Task: estimate the GGA-PBEsol result for Sn2SbAs in P4/mmm (remark: doubtful).
Answer: electronic DOS in a window of about ±0.4 eV centered on the Fermi energy 0.417 states/eV per atom, VRH shear modulus G 29.35 GPa, VRH-averaged elastic modulus E 76.60 GPa, ν_VRH 0.305, longitudinal wave velocity of the polycrystalline aggregate 3.875 km/s and shear sound speed (polycrystalline) 2.053 km/s

Q: What does GGA-PBEsol give for CoOs3Al4 in No. 229?
A: The electronic DOS in a window of about ±0.4 eV centered on the Fermi energy is 0.681 states/eV per atom, the VRH shear modulus G is 117.1 GPa, the VRH-averaged elastic modulus E is 301.7 GPa, the maximum zone-centre vibrational frequency of the computational cell is 389.1 cm-1, the mixing enthalpy with respect to Pm-3m OsAl and Pm-3m CoAl is 23.79 meV/atom and the ν_VRH is 0.288.